Calculated properties

r2SCAN gives ScNbO4 (C2/c) an average high-frequency dielectric constant of 5.158 and a zero-frequency electronic refractive index (directional average) of 2.271.

AM05+U gives monoclinic HgSbO$_2$I (P2$_1$/m, No. 11) a conduction-band effective mass of 1.17 m₀.

PBEsol gives cubic NiZnTe (F$\bar{4}$3m, No. 216) a near-Fermi-level density of states (DOS, window half-width ≈ 0.2 eV) of 0.286 states/eV per atom, a mean magnitude of the group velocity on the Fermi surface of 5.532 10⁵ m/s, a Hill shear modulus of 34.31 GPa, a Young's modulus (Voigt–Reuss–Hill average) of 92.78 GPa, a second-order elastic constant C$_{11}$ of 144.2 GPa and a second-order elastic constant C$_{12}$ of 84.83 GPa.

MACE-MPA-0 (machine-learned potential) gives monoclinic Ag$_3$As$_{11}$ (Cm, No. 8) (+2% biaxial strain in the (001) plane) a strain energy per atom of 3.426 meV/atom.